At the r2SCAN+rVV10 level, strontium nickel oxide (Sr<sub>3</sub>NiO<sub>4</sub>) in Cmcm, orthorhombic shows a volume of 14.5 Å³ per atom.

At the r²SCAN level, the Gd-Mn-Al compound Gd<sub>2</sub>MnAl<sub>3</sub> in R-3m, rhombohedral shows a largest local moment of 7.40 μ_B, a saturation magnetisation μ_0M_s of 1.12 T, an absolute value of the spin polarization at E<sub>F</sub> of 23 % and a magnetic energy difference ΔE = E<sub>other</sub> − E<sub>FM</sub> (lowest-energy other order) of -64 meV per magnetic atom.

According to r²SCAN, CuPN<sub>2</sub> in R-3m, rhombohedral has an ε<sub>∞</sub> (r2SCAN) of 9.65.

At the r²SCAN level, a (1 0 1)-oriented surface of Pd-Ag-Hg compound Pd<sub>5</sub>AgHg<sub>2</sub> in I4/mmm, tetragonal shows a specific surface energy of 1.12 J/m^2.